HSE06 on r²SCAN+rVV10 geometries predicts that zinc-blende-type Zn$_{0.67}$Mg$_{0.33}$O alloyed with In, with cation-site fractions of 4.17% In and 2.08% compensating vacancies (stress-free, one quasi-random Zn29Mg16In2O48 cell) (remark: not checked against measurements) has a valence band edge relative to the wurtzite VBM, with levels aligned at the anions of 0.02 eV and a conduction-band offset relative to the wurtzite phase, aligned at the anions of -0.17 eV. HSE06 on r²SCAN+rVV10 geometries gives layered hexagonal (held flat) ZnO with Na on 4.17% of the cation sites and compensating vacancies on 2.08% of the O sites (stress-free, one quasi-random Zn46Na2O47 cell) (remark: not checked against measurements) a valence band edge relative to the wurtzite VBM, with levels aligned at the anions of -0.04 eV and a conduction-band offset relative to the wurtzite phase, aligned at the anions of -0.02 eV. HSE06 on r²SCAN+rVV10 geometries gives layered hexagonal Zn$_{0.67}$Mg$_{0.33}$O with Ti donors on 4.17% of the cation sublattice and compensating metal-site vacancies on 4.17% of it, flat layers imposed (stress-free, one quasi-random Zn28Mg16Ti2O48 cell) (remark: not checked against measurements) a valence band edge relative to the wurtzite VBM, with levels aligned at the anions of 0.08 eV and a conduction-band offset relative to the wurtzite phase, aligned at the anions of 0.07 eV. HSE06 on r²SCAN+rVV10 geometries gives zinc blende AlN with Ga on 12.5% of the cation sites and Lu on 12.5% of the cation sites (stress-free, one quasi-random Al36Ga6Lu6N48 cell) (remark: not checked against measurements) a valence band edge relative to the wurtzite VBM, with levels aligned at the anions of -0.10 eV and a conduction-band offset relative to the wurtzite phase, aligned at the anions of -0.49 eV. HSE06 on r²SCAN+rVV10 geometries predicts that zb-ZnS:Cd with Cd on 4.17% of cation sites (stress-free, one quasi-random Zn46Cd2S48 cell) (remark: not checked against measurements) has a valence band edge relative to the wurtzite VBM, with levels aligned at the anions of -0.02 eV and a conduction-band offset relative to the wurtzite phase, aligned at the anions of -0.08 eV. HSE06 on r²SCAN+rVV10 geometries gives layered hexagonal AlN (layers constrained to be planar) co-doped with 8.33% Si on the cation sublattice and 8.33% C on the anion sublattice (stress-free, one quasi-random Al44Si4C4N44 cell) (remark: not checked against measurements) a valence band edge relative to the wurtzite VBM, with levels aligned at the anions of 0.73 eV and a conduction-band offset relative to the wurtzite phase, aligned at the anions of 0.18 eV. HSE06 on r²SCAN+rVV10 geometries predicts that zb-ZnO:Mn with Mn on 25% of cation sites (stress-free, one quasi-random Zn36Mn12O48 cell) (remark: not checked against measurements; an electronic state is unsure) has a valence band edge relative to the wurtzite VBM, with levels aligned at the anions of -0.04 eV and a conduction-band offset relative to the wurtzite phase, aligned at the anions of -0.12 eV. HSE06 on r²SCAN+rVV10 geometries gives rs-AlN with 8.33 cation% In and 8.33 cation% Y (stress-free, one quasi-random Al40In4Y4N48 cell) (remark: not checked against measurements) a valence band edge relative to the wurtzite VBM, with levels aligned at the anions of 0.65 eV and a conduction-band offset relative to the wurtzite phase, aligned at the anions of 0.51 eV. HSE06 on r²SCAN+rVV10 geometries predicts that rock salt AlN with Zn on 25% of the cation sites and Ge on 25% of the cation sites (stress-free, one quasi-random Al24Zn12Ge12N48 cell) (remark: not checked against measurements) has a valence band edge relative to the wurtzite VBM, with levels aligned at the anions of -0.35 eV and a conduction-band offset relative to the wurtzite phase, aligned at the anions of -0.35 eV. HSE06 on r²SCAN+rVV10 geometries gives hafnium-doped rocksalt ZnO, dopant site fraction 4.17%, compensating cation-vacancy site fraction 4.17% (stress-free, one quasi-random Zn44Hf2O48 cell) (remark: not checked against measurements) a valence band edge relative to the wurtzite VBM, with levels aligned at the anions of -0.22 eV and a conduction-band offset relative to the wurtzite phase, aligned at the anions of 0.32 eV. HSE06 on r²SCAN+rVV10 geometries predicts that planar-constrained hexagonal h-AlN with 8.33% of the cations replaced by Ga and 8.33% by La (stress-free, one quasi-random Al40Ga4La4N48 cell) (remark: not checked against measurements) has a valence band edge relative to the wurtzite VBM, with levels aligned at the anions of 0.32 eV and a conduction-band offset relative to the wurtzite phase, aligned at the anions of 0.07 eV. HSE06 on r²SCAN+rVV10 geometries predicts that layered hexagonal ZnS doped with 8.33 cat% Ca, held flat (stress-free, one quasi-random Zn44Ca4S48 cell) (remark: not checked against measurements) has a valence band edge relative to the wurtzite VBM, with levels aligned at the anions of 0.23 eV and a conduction-band offset relative to the wurtzite phase, aligned at the anions of -0.57 eV.